Computed values

r2SCAN predicts that Ag32TlLi7F40 in P1 has a formation energy from the elements of -1.51 eV atom⁻¹.
r2SCAN predicts that ScPb in I41/amd has a formation energy from the elements of -0.52 eV atom⁻¹.
r2SCAN predicts that Zr6ON6 in P3m1 has a formation energy from the elements of -2.05 eV atom⁻¹.
r2SCAN predicts that Ga3Zr in Pm-3m has a formation energy from the elements of -0.48 eV atom⁻¹.
r2SCAN+rVV10 predicts that HgPb7Cs8Br24 in P-1 has a formation energy from the elements of -1.44 eV atom⁻¹.
r2SCAN gives Sc2Ba9Si6O24 in R-3 a formation energy from the elements of -3.33 eV atom⁻¹.
r2SCAN predicts that NbTiS in P4/nmm has a formation energy from the elements of -1.03 eV atom⁻¹.
r2SCAN predicts that HgCuTeBr in Pmma has a formation energy from the elements of -0.29 eV atom⁻¹.
r2SCAN predicts that SmRu2Si2 in P21/m has a formation energy from the elements of -0.87 eV atom⁻¹.
r2SCAN predicts that Ag2Ru2ZrY2 in I4/mmm has a formation energy from the elements of -0.42 eV atom⁻¹.
r2SCAN gives Si9P4S12 in I-43m a formation energy from the elements of -0.59 eV atom⁻¹.
r2SCAN+rVV10 gives In3Sc7S12 in C2/m a formation energy from the elements of -1.83 eV atom⁻¹.
r2SCAN gives ThBaP2 in R-3m a formation energy from the elements of -1.59 eV atom⁻¹.
vdW-DF-cx predicts that erbium dichloride in P6_3/mmc has a formation energy from the elements of -2.15 eV atom⁻¹.
r2SCAN gives ThTb6Se8 in Cmcm a formation energy from the elements of -2.04 eV atom⁻¹.
r2SCAN+rVV10 gives SrHgTe2 in P3m1 a formation energy from the elements of -0.95 eV atom⁻¹.